Computed values

With hybrid DFT (HSE06), we obtain for SnGe2Si3N8 (Imm2) a theoretical widest band gap in the vicinity of the Fermi level of 3.553 eV and a theoretical energy gap between occupied and unoccupied states of 3.553 eV. With evGW0@r2SCAN, we obtain for orthorhombic Li9BiSb2 (No. 71) a theoretical smallest direct gap of 1.369 eV. With MACE-MPA-0 (machine-learned potential), we obtain for IrNi5 (P-62m) a K0 of 224 GPa. With vdW-DF3-opt2, we obtain for orthorhombic MoAlGe (No. 42) an average DOS within approximately ±0.4 eV of the Fermi level of 0.618 states/eV per atom. Calculations on the tetragonal AgZnAsO4(100) surface (No. 82) (12.4-Å-thick slab) with DFT-LDA yield an E_vac − E_CBM of 5.88 eV. Calculations on the cubic NbCoNiAl(110) surface (No. 216) (6.3-Å-thick slab) with PET-OMat-S (machine-learned potential) yield a surface formation energy of 1.87 J/m2. With vdW-DF3-opt2, we obtain for W3Mo (P4/mmm) an average DOS within approximately ±0.4 eV of the Fermi level of 0.533 states/eV per atom. Calculations on a neutral Al monovacancy (site 2 of 4) in orthorhombic ordered Ga0.125Al0.875N (No. 42) (supercell of 48 atoms) with DFT-LDA (remark: doubtful: the moment doesn't fit the electron count, so bands are partly filled on this k-mesh) yield a net magnetic moment of the simulation cell (spin only) of 1.584 μ_B and a maximum site-projected spin moment of 0.352 μ_B. Calculations on orthorhombic ScAlTa2O8 (No. 65) with MACE-MPA-0 (machine-learned potential) yield a Hill shear modulus of 96.76 GPa, an aggregate Young's modulus Y (VRH) of 248.2 GPa, a ν_VRH of 0.283, a polycrystalline longitudinal sound velocity of 6.847 km s⁻¹, a polycrystalline transverse sound velocity of 3.769 km s⁻¹ and a Debye characteristic temperature from elastic data of 555.5 K. With DFT-LDA, we obtain for Bi substituting for Te (next to 6 Li and 3 Na) in hexagonal NaLiTe (No. 189) (x_Bi = 16.7%) a theoretical widest band gap in the vicinity of the Fermi level of 1.823 eV and a theoretical energy gap between occupied and unoccupied states of 0.000 eV. With hybrid DFT (HSE06), we obtain for Co substituting for Pd in cubic WPd12 (No. 204) (1 of 24 replaced) an average DOS within approximately ±0.4 eV of the Fermi level of 0.542 states/eV per atom, a spin polarization P close to the Fermi level of -4.87 %, a net magnetic moment of the simulation cell (spin only) of 3.263 μ_B and a maximum site-projected spin moment of 2.650 μ_B. Calculations on orthorhombic Ag3AuAl4O8 (No. 44) with hybrid DFT (HSE06) yield a theoretical bandgap of 1.91 eV. With DFT (PBEsol), we obtain for tetragonal HfIrNi2Ge2 (No. 99) an average DOS within approximately ±0.4 eV of the Fermi level of 0.741 states/eV per atom. With HSE06+D3, we obtain for a 2D sheet of trigonal SnPt2Se6 (No. 162) (2 ML) an ionization potential of 6.20 eV. With DFT (r2SCAN), we obtain for Br substituting for O (site 3 of 3) in double perovskite MgLa2TiO6 (1 of 24 replaced) a net magnetic moment of the simulation cell (spin only) of 1 μ_B and a maximum site-projected spin moment of 0.263 μ_B. Calculations on Ga substituting for Si in orthorhombic Sr2AgGeSi2 (No. 69) (1 of 8 replaced) with rSCAN (remark: doubtful: it includes the strain energy of another functional's geometry) yield a ΔE_sub of 0.06 eV.